RPBE ΔSCF on r2SCAN+rVV10 geometries gives a surface W atom (bonded to H and 10 W, and to 2 C and Ru of the adsorbate; 0.3 Å above the adsorbate-free surface's top heavy atom) beside intact adsorbed RuCpEt(CO)2 on clean W(110) (coverage 0.88 per nm²) (remark: its lab check passed, but had no case like this) a core-level W 4f7/2 binding energy (from the Fermi level, calibrated to one measured line) of 31.67 eV and a core-level W 4f7/2 binding-energy shift (relative to the substrate's own line) of 0.28 eV.